DFT results

| crystal | system | method | remark | result |
|---|---|---|---|---|
| (001)-oriented SrTiO₃/LaAlO₃ perovskite superlattice | 1 and 1 cation planes in turn, stress-free, space group P4bm, pseudocubic axes a ≤ b, single domain at 0 K and fixed strain | PBEsol | the same calculation in r2SCAN+rVV10 missed its lab check; omits the quantum motion that keeps real SrTiO3 non-polar | average static permittivity ⟨ε_s⟩ 63.6; total (electronic + ionic) out-of-plane dielectric constant 28.2; static dielectric tensor component ε_aa 81.3; static dielectric constant along b 81.3; static dielectric constant along c 28.2 |
| the gas-phase reaction SiMe2Cl2 + HF → SiMeFCl2 + CH4 | - | ωB97M(2)//PBE0-D3(BJ) | not checked against measurements; the barrier from the reactants' complex may be much higher | enthalpy of activation, ΔH‡, at T = 298 K for a single step, with separated reactants as the zero of enthalpy 160.3 kJ/mol |
| an adlayer of NH3 on Si-terminated C54-TiSi2(111) | 1.36 nm² cell | optB88-vdW//rev-vdW-DF2 | not checked against measurements; the surface itself rearranges; a forced packing, past saturation | average E_ads at 5.9 adsorbates/nm², negative for exothermic adsorption -0.11 eV |
| reaction of SiH₂Cl₂ with Si₂Cl₆ to form SiHCl₂SiCl₃ and SiHCl₃ in the gas phase | - | transition-state theory with Eckart tunneling on ωB97M-V//ωB97X-D3(BJ) | not checked against measurements | log10 of the high-pressure-limit rate constant (cm³ molecule⁻¹ s⁻¹) at 100 °C -53.8; log10 of the high-pressure-limit rate constant (cm³ molecule⁻¹ s⁻¹) at 200 °C -45.6; log10 of the high-pressure-limit rate constant (cm³ molecule⁻¹ s⁻¹) at 300 °C -40.3; log10 of the high-pressure-limit rate constant (cm³ molecule⁻¹ s⁻¹) at 400 °C -36.5 |
| a-InGaZnO₄ at a low density of 5.53 g/cm³ | O atom (of a hydroxyl; neighbours Zn at 1.87 Å (which has 4 O), Zn at 1.93 Å (4 O); H at 0.989 Å; 0.99 Å from the defect) at interstitial H (charge +1; as a hydroxyl; nearest metals Zn at 2.4 Å, Zn at 2.5 Å, Zn at 2.7 Å, In at 3.1 Å and Ga at 3.4 Å) | r2SCAN with half a core hole | such values missed their lab check; a learned potential made the glass; includes a lasting rearrangement of the glass | change in oxygen K-edge X-ray absorption onset energy from that of the same atom without the defect 1.73 eV; E_centroid(with defect) − E_centroid(without defect) for the same atom's O K-edge absorption 1.67 eV |
| in-plane F diffusion in the Σ5 (310)/[001] symmetric tilt GB of BCC Mo | - | PBEsol | the same calculation in r2SCAN missed its lab check | energy of the segregated solute minus that at its most stable site in bulk Mo -2.30 eV |
| first intermediate in the aqueous oxidation of the Ge-Si bond of Ge(SiH3)(OH)2-SiH3 (a cluster model of SiGe) by HO2⁻ | no further explicit waters, etchant at 1 mol/L, multistep oxidation; at this point: with the bond whole | ωB97M-V/SMD//B3LYP-D4 | - | Wiberg bond index (WBI) for the Ge-Si bond to the departing group 0.58; IAO net charge q(Ge) of the central atom 0.62 e; IAO partial charge of the leaving silicon atom 0.76 e |
| amorphous SiO₂ surface at a coverage of 4.1 OH per nm² | F atom (bonded to Si of the surface; one of 2 alike) of reacted NF3 (split into FNO (with O from the slab, with no bond to the surface) and 2 × F (on Si)), adsorbed at an areal density of 0.69/nm² | r2SCAN+rVV10 | one small patch, and a learned potential made the glass; the surface is metastable, as it has a lower form; other products may be lower | F–Si bond length to the surface 1.58 Å; height above the topmost non-hydrogen atom of the adsorbate-free surface -0.3 Å |
| gas-phase dissociation PCl2(SMe) → PCl2 + SMe | - | PBE0-D3(BJ)//ωB97X-D3(BJ) | not checked against measurements | dissociation energy at 0 K 2.61 eV |
| clean TiN(100) surface | reaction Hf(NMe2)4 → C8H23HfN4* + H* (by C-H scission, on the surface's metal atoms; Hf(NMe2)4 = tetrakis(dimethylamido)hafnium), supercell area of 1.16 nm² | r2SCAN+rVV10 | crowded by its periodic images | C–H separation at the saddle point for the bond that breaks 1.55 Å; lower bound for the imaginary normal-mode frequency of the first-order saddle point 1120 cm^-1; ZPE correction to the transition-state energy, relative to the separated reactants -0.04 eV |
| reaction Al(CH₃)₂Cl* + TaCl₅* → Al(CH₃)₂Cl₂* + TaCl₄* on the Al-terminated Al₃Ta(110) surface | - | harmonic transition-state theory on RPBE//rev-vdW-DF2 | further bonds break past the saddle | log10 k_fwd (s⁻¹ per site, unit coverages) at 200 °C 4.2; log10 k_fwd (s⁻¹ per site, unit coverages) at 300 °C 5.7; log10 k_fwd (s⁻¹ per site, unit coverages) at 400 °C 6.8 |
| single hydrogen atom adsorbed on a suspended GaS monolayer | - | r2SCAN+rVV10 | the same atoms are lower as another defect; one charge is never the lowest in HSE06 (negative U); such values missed their lab check | (0/+) CTL above the VBM 1.78 eV; (0/+) CTL below the CBM 1.03 eV; CTL (+1/0) w.r.t. vacuum -4.71 eV; (-/0) CTL above the VBM 1.82 eV; (-/0) CTL below the CBM 0.99 eV; CTL (0/-1) w.r.t. vacuum -4.67 eV |